- Cu Σ17(410) GB with C substituting for Cu at the small-volume site: PET-MAD (a learned potential) segregation energy per defect -0.24 eV, grain boundary energy 0.811 J/m^2, excess volume 0.413 angstrom
- Mo Σ17(410) GB (configuration 2) with S substituting for Mo at the compressed site: PET-MAD (a learned potential) segregation energy per defect -3.36 eV, grain boundary energy 0.757 J/m^2, excess volume 0.406 angstrom
- oxygen on a monolayer of Re on Pt(111) at +2% strain: PET-MAD (a learned potential) E_ads(O) at 1/4 ML -4.97 eV, ΔE_ads(O, 1/4 → 1/2 ML) -4.68 eV, adsorption energy of oxygen on increasing the coverage from 1/2 to 1 ML -3.83 eV, frequency of the oxygen vibration normal to the surface at 1/4 ML coverage 488 1/cm
- Σ17(410) copper grain boundary with the atom at its small-volume site removed: r²SCAN (our DFT code, on a learned potential's structure) specific resistance 0.145 fΩ m²
- oxygen adsorbed on a single atomic layer of iridium on osmium (0001) subjected to -4.5% strain: r²SCAN (VASP, free layers: 2, k points: 12, layers: 4, spin orbit: False) E_ads(O) at 1/4 ML -1.43 eV, ΔE_ads(O, 1/4 → 1/2 ML) -1.07 eV, adsorption-induced work-function shift ΔΦ at θ = 1/4 ML 0.43 eV, frequency of the oxygen vibration normal to the surface at 1/4 ML coverage 544 1/cm
- H3Si–GeH3 bond insertion by GeH(SiH3): OrbMol (a learned potential, on PBE0 structures) activation barrier for insertion 3.44 kJ/mol, overall reaction energy -197.20 kJ/mol, singlet–triplet separation of the inserting reagent 61.32 kJ/mol
- Si hopping along S(for O)-Sn(for Si⁴⁺)-O at a rough Si(001)/SiO2 interface (around 13: Si-O-Si 132° and 121°) at +6.0% strain: PET-MAD (a learned potential) defect formation energy relative to the atom in c-Si 1.93 eV, total-energy change for the migration step -0.655 eV
- S migration along Si³⁺-O-Si⁴⁺ at the Si(001)/SiO2 interface (model A, across site 1, Si-O-Si angle 118°): PET-MAD (a learned potential) total-energy change for the migration step 0.0977 eV, E_mig 1.04 eV
- Ru grain boundary on (10-11) with interstitial hole 1 occupied by C: r²SCAN segregation energy per defect -0.665 eV, grain boundary energy -0.237 J/m^2, excess volume 0.464 angstrom, specific resistance 0.6685 fΩ m²
- Mo Σ3(110) twist GB with a V_Mo vacancy (loose site): PET-MAD (a learned potential) segregation energy per defect -0.265 eV, grain boundary energy 2.46 J/m^2, excess volume 0.533 angstrom
- P for Si in plane 3 (site 1, with 4 Si as neighbours) at a contact of amorphous Ti0.62(Si,Ge)0.38 on Si0.5Ge0.5, sample 3: r²SCAN (VASP, relaxed) segregation energy ΔE_seg vs. bulk -0.697 eV, electron SBH shift -0.387 eV, excess volume introduced by the dopant -0.443 Å³
- Si-site In at the junction of amorphous Ti0.50Si0.50 with Si (wide sample no. 10, plane 1, site no. 1, local environment: 1 Ti, 4 Si): a tunnelling model on HSE06 (VASP, unrelaxed) log₁₀ of contact resistivity ρ_c in Ω-cm² -8.72